DFT results

crystal	theory	shortest bond from adsorbate C to surface Si [Å]	shortest bond from adsorbate N to surface Si [Å]	shortest bond from adsorbate N to surface Mo [Å]	longest C-H bond length within the adsorbate [Å]	longest C-N bond length within the adsorbate [Å]
CH3NCH2* on the Si-terminated hexagonal MoSi2(10-11) surface	rev-vdW-DF2	1.97	1.84	2.51	1.11	1.51